First-principles data

crystal  symmetry  system  theory  remark  ΔEf [eV]
Li2CuS2  Pmm2  neutral Cu vacancy, 30-atom cell, from the pure elements  PET-OMat-S (machine-learned potential)  -  1.72
monoclinic Cd5S2SeTe2  #8  Li_{i}^×, 30-atom cell, from the pure elements  MACE-MPA-0 (machine-learned potential)  -  -0.70
tetragonal CoCuAl4 intermetallic  #123  Co_{Al}^×, 24-atom cell, from the pure elements  DFT (PBEsol)  -  0.22
In2Ga3Sb5  C2  neutral In-on-Ga antisite (site 1 of 2), 30-atom cell, from the pure elements  PBE+D3  doubtful: it includes the strain energy of another functional's geometry  0.24
tetragonal iridium(IV) oxide  #136  V_{O}^×, 24-atom cell, O-rich  DFT (PBE)  -  3.29
rhombohedral InGaAl2O6 (indium gallium aluminum oxide)  #146  V_{Ga}^×, 40-atom cell, from the pure elements  SCAN  doubtful: it includes the strain energy of another functional's geometry  8.80
CdHgZn2S4  P3m1  neutral Cd-on-Hg antisite, 32-atom cell, from the pure elements  r2SCAN meta-GGA  doubtful: it includes the strain energy of another functional's geometry  -1.24
tetragonal Ag2AlGaS4 (silver aluminum gallium sulfide)  #82  Al_{Ga}^×, 32-atom cell, from the pure elements  DFT-LDA  doubtful: it includes the strain energy of another functional's geometry  -1.02
chalcopyrite magnesium silicon diphosphide  -  Si_{P}^×, 32-atom cell, from the pure elements  r2SCAN meta-GGA  doubtful: it includes the strain energy of another functional's geometry  2.28
rhombohedral GaAl4As4Sb  #160  Ga_{Al}^× (site 3 of 4), 40-atom cell, from the pure elements  PET-MAD-S 1.6 (machine-learned potential)  -  0.35
trigonal ScGe2SbTe5  #156  Sc_{Sb}^×, 36-atom cell, from the pure elements  rev-vdW-DF2  -  -2.54
monoclinic In2Ga2AlP5 (indium gallium aluminum phosphide)  #8  Ga_{P}^× (next to 2 Al, 1 Ga and 1 In), 30-atom cell, from the pure elements  MACE-MPA-0 (machine-learned potential)  -  1.63
trigonal ScIn3Al2N6 (scandium indium aluminum nitride)  #156  V_{In}^× (site 3 of 3), 36-atom cell, from the pure elements  MACE-MPA-0+D3(BJ) (machine-learned potential)  -  5.77
orthorhombic carborundum  #38  V_{Si}^× (next to 3 C), under +3% of biaxial strain in the (001) plane (on the ordered crystal's own axes), 32-atom cell, Si-rich  PET-OMAD-S (machine-learned potential)  -  4.68
rhombohedral Al2PSb  #160  Al_{Sb}^×, 28-atom cell, from the pure elements  LAK  doubtful: it includes the strain energy of another functional's geometry  2.29
tetragonal LiSb (lithium antimonide)  #123  Sb_{i}^×, 32-atom cell, Li-rich  DFT (PBEsol)  doubtful  2.78
monoclinic Pb4SnSe4Te  #8  V_{Pb}^× (site 1 of 4), 30-atom cell, from the pure elements  DFT (PBEsol)  -  1.66
hexagonal RbAu4In6 intermetallic  #187  Au_{In}^× (11-fold site), 33-atom cell, from the pure elements  r2SCAN meta-GGA  -  0.35
trigonal Cd3S2Se  #156  V_{Cd}^× (next to 3 S and 1 Se), 24-atom cell, from the pure elements  DFT (PBEsol)  -  3.71
TiSi2-type RuAl2  -  V_{Ru}^×, 24-atom cell, Al-rich  DFT-LDA  doubtful: it includes the strain energy of another functional's geometry  1.51
Sb3GaSe4Te2  -  V_{Sb}^× (site 1 of 3) in a sheet, 20-atom cell, from the pure elements  MACE-MPA-0 (machine-learned potential)  -  1.48
rhombohedral Mg2AlNbO6 (magnesium aluminum niobium oxide)  #146  V_{O}^× (site 2 of 2), 40-atom cell, from the pure elements  DFT (PBEsol)  doubtful: it includes the strain energy of another functional's geometry  6.49
triclinic RbAuIBr2  #2  V_{Br}^× (4-fold site), 30-atom cell, from the pure elements  DFT (PBEsol)  -  1.31
MoRuP  P31m  neutral P vacancy (9-fold site), 27-atom cell, from the pure elements  DFT (PBE)  -  3.65
Mg2SnSiAs4  C2  neutral Si-on-Sn antisite, under -3% of biaxial strain in the (110) plane, 32-atom cell, from the pure elements  PET-OMat-S (machine-learned potential)  -  -0.14
monoclinic GeSi5N8  #6  V_{Si}^× (site 5 of 5), 28-atom cell, from the pure elements  MACE-MPA-0+D3(BJ) (machine-learned potential)  -  11.90
fluorite calcium difluoride  -  V_{F}^×, 24-atom cell, Ca-rich  DFT (PBEsol)  -  0.69
orthorhombic Ga5Al2Sb7 (gallium aluminum antimonide)  #44  V_{Al}^×, 28-atom cell, from the pure elements  optB88-vdW  doubtful: it includes the strain energy of another functional's geometry  1.92
hexagonal InScO3 (indium scandium oxide)  #194  O_{i}^×, 30-atom cell, from the pure elements  MACE-MPA-0 (machine-learned potential)  -  1.07
Rb2Li2SeS  P21/m  neutral Se vacancy, 24-atom cell, from the pure elements  DFT (PBEsol)  -  4.42
monoclinic AuCu3Sn4 intermetallic  #5  V_{Cu}^× (site 2 of 3), 32-atom cell, from the pure elements  DFT-LDA  -  0.47
LiOH  -  neutral O vacancy in a sheet, 24-atom cell, from the pure elements  r2SCAN meta-GGA  -  4.23